Simulation summary

r2SCAN meta-GGA run on OsNb2 (space group I4/mmm) finished: ρ = 12.49 g/cc, signed distance to the hull of all other phases (positive above) = 71 meV/atom, atomization energy per atom = 7.23 eV atom⁻¹, density of states at the Fermi level = 0.61 per eV per atom
r2SCAN+U run on Fe2LiF6 (space group P312) (remark: the magnetic order is undecided) finished: max. atomic moment = 4.07 Bohr magnetons, saturation magnetization = 0.00 T, energy of the lowest non-ferromagnetic order relative to the ferromagnetic state = -1 meV per magnetic atom